First-principles data

Co solutes at the symmetric Σ11 (113)[1-10] tilt boundary in fcc Cu, substituting for Cu, 1.18 solute atoms per nm² | r2SCAN meta-GGA (remark: the solute's site lies off the boundary plane) | d_min(Co-Cu) 2.50 angstrom | Bader charge of the Co solute 0.19 e | segregation-induced normal expansion of the grain boundary, relative to the undecorated boundary 0.00 angstrom | Co dopant magnetic moment 1.85 μ_B